Formula, System, Theory, Remark, Result
amorphous 3:1:2 indium-gallium-zinc oxide, "O atom (bonded to 1 In and 2 Ga; 2.53 Å from the defect) at interstitial H (charge -1; as H on metal; nearest metals In at 1.7 Å, Ga at 2.9 Å, In at 3.0 Å, In at 3.4 Å and In at 3.4 Å)", r²SCAN, such values missed their lab check; a learned potential made the glass; usually not the lowest form at this charge, ¹⁷O quadrupolar coupling constant C_Q 6.21 MHz; quadrupolar asymmetry parameter η_Q 0.16
non-crystalline TiO₂, "reaction Ti-O + H2O → Ti-OH + H-O of one molecule with one Ti-O bond, breaking one 1.92 Å bond, chosen for its low saddle-point energy, between an attacked Ti with 5 O ligands and a leaving O linking 3 Ti at 105° and 114° to the bond", r²SCAN on r²SCAN+rVV10 geometries, "barely checked against measurements; a learned potential made the glass; other bonds change too; probably about 0.2 eV too low, to judge by coupled cluster on molecules; the search is unsure in glasses with a metal; the attacked bond doesn't fully break", transition state energy E_TS (referenced to the free gas and pristine glass) -0.17 eV; E_act with respect to the molecule's most favorable state next to the bond 0.58 eV
one Sc atom on free-standing graphene with a six-atom hole (one ring), -, r²SCAN+rVV10, this method missed its lab check, "−ΔE_ads at the most stable site, relative to the free atom 8.85 eV; most favourable site energy per Sc atom relative to bulk Sc -4.65 eV; ΔE at the most stable site, relative to an adatom on the defect-free sheet -7.29 eV"
"monoclinic HfO₂ of space group P21/c doped with Al (3.12% of cation sites) and Gd (3.12% of cation sites), compensated by vacancies on 1.56% of O sites", "relaxed lattice parameters and positions (zero stress), one Hf₃₀AlGdO₆₃ SQS, no configurational averaging", LDA, -, "mean static dielectric constant at fixed strain 17.7; minimum principal static dielectric constant (clamped, constant strain) 14.9; intermediate principal static κ at fixed strain 18.6; largest principal static ε_r at constant strain 19.5"